DFT results

1. rhombohedral GeSi₃C in R3m, rhombohedral, +2.4% (0001) biaxial strain: MACE-MPA-0 (machine-learned potential) strain energy 9.159 meV/atom, mean in-plane normal stress in the tension-positive convention 3.583 GPa
2. Ti3MoCN3 in Amm2, -2% biaxial strain in the (001) plane: MACE-MPA-0 (machine-learned potential) strain energy 16.46 meV/atom, mean in-plane normal stress in the tension-positive convention -14.47 GPa
3. LaYO3 in P3m1, +1% biaxial strain in the (0001) plane: PET-MAD-S 1.6 (machine-learned potential) strain energy 2.251 meV/atom, mean in-plane normal stress in the tension-positive convention 2.355 GPa
4. tetragonal Ni₃Co₃FeMn in P4mm, tetragonal, uniaxial [001] strain of +1.5%: CHGNet 0.3.0 (machine-learned potential) strain energy 0.402 meV/atom, uniaxial stress (+ tensile, − compressive) 0.800 GPa